Simulation summary

compound  functional  Ru-C distance in the transition state (breaking bond) [Å]  magnitude of the transition state's imaginary frequency (rigid slab) [cm-1]  net Bader charge on the adsorbate in the transition state [e]  zero-point correction to the forward barrier [eV]
Ru(C2H5)* → Ru* + C2H5* on the Ru(10-15) surface  rev-vdW-DF2  3.53  138  -0.28  0.00